## Am₅As₂O₁₀Cl (C2/m)
DFT (r2SCAN) results
minimum As–O interatomic distance: 1.76 Å
minimum Am–O interatomic distance: 2.27 Å
minimum As–Cl interatomic distance: 3.23 Å

## Ba2MgAg3Sb4 (P-4m2)
r²SCAN+rVV10 results
minimum Ag–Sb interatomic distance: 2.74 Å
minimum Mg–Sb interatomic distance: 2.90 Å
minimum Ba–Ag interatomic distance: 3.66 Å